[DFT-PBE] TaWCrP3 [P3m1]: density of states within about 0.2 eV of the Fermi energy = 0.569 states/eV per atom
[GFN1-xTB (tight binding)] SnGe7 (tin germanide) [Cm], biaxially strained by +2% in the (001) plane: density of states within about 0.2 eV of the Fermi energy = 0.034 states/eV per atom, total energy per atom referenced to zero strain = 6.812 meV/atom, mean in-plane stress σ∥ (positive = tensile) = 2.078 GPa
[DFT-r2SCAN] Co2NiSi6 [I4/mmm], -2.4% biaxial strain in the (001) plane: density of states within about 0.2 eV of the Fermi energy = 0.232 states/eV per atom, total energy per atom referenced to zero strain = 11.10 meV/atom, mean in-plane stress σ∥ (positive = tensile) = -6.079 GPa
[DFT-PBEsol] Fe-Pt-Co compound Fe2PtCo [I4/mmm]: density of states within about 0.2 eV of the Fermi energy = 1.034 states/eV per atom, mean carrier speed at the Fermi energy = 3.209 10⁵ m/s, spin polarisation near the Fermi level = -39.78 %, largest local magnetic moment (spin contribution) = 2.640 μ_B, free-carrier plasma energy averaged over all directions = 5.853 eV, free-carrier plasma energy in the ab plane = 6.100 eV
[revPBE] GaBNSb [Pmm2], pressure: 1.5 GPa: density of states within about 0.2 eV of the Fermi energy = 0.223 states/eV per atom
[optB88-vdW] 3R-LiTiS2 [R-3m]: density of states within about 0.2 eV of the Fermi energy = 0.579 states/eV per atom, mean carrier speed at the Fermi energy = 3.020 10⁵ m/s, spin polarisation near the Fermi level = 20.35 %
[DFT-PBE] CdZnO2 (cadmium zinc oxide) [R-3m] (remark: doubtful): density of states within about 0.2 eV of the Fermi energy = 0.016 states/eV per atom
[DFT-PBE] TiWSi4 (titanium tungsten silicide) [Amm2], +1.6% biaxial strain in (001), no Poisson relaxation: density of states within about 0.2 eV of the Fermi energy = 0.553 states/eV per atom, total energy per atom referenced to zero strain = 7.618 meV/atom, mean in-plane stress σ∥ (positive = tensile) = 5.509 GPa
[DFT-PBEsol] Cu3ZnO4 [Pm-3m]: density of states within about 0.2 eV of the Fermi energy = 0.566 states/eV per atom
[DFT-PBEsol] 9R Cu: density of states within about 0.2 eV of the Fermi energy = 0.300 states/eV per atom, mean carrier speed at the Fermi energy = 10.24 10⁵ m/s
[DFT (LDA)] Sn5C4Ge [R3m], biaxially strained by -1.5% in the (0001) plane: density of states within about 0.2 eV of the Fermi energy = 0.226 states/eV per atom
[AM05] MnCoTe2 (manganese cobalt telluride) [Pmma], -3% biaxial strain in (001), no Poisson relaxation: density of states within about 0.2 eV of the Fermi energy = 0.837 states/eV per atom, spin polarisation near the Fermi level = -6.79 %, largest local magnetic moment (spin contribution) = 2.201 μ_B